{"compound": "Li1 Na1 Te1", "space_group": "Pnma, No. 62", "method": "HSE06", "computed electronic band gap [eV]": 3.2}
{"compound": "La2N3H3", "space_group": "C2/m", "method": "r²SCAN", "calculated density [g cm⁻³]": 4.60, "formation energy ΔE_cp relative to the most competing phases [meV/atom]": -47, "cohesive energy E_c [eV per atom]": 4.64}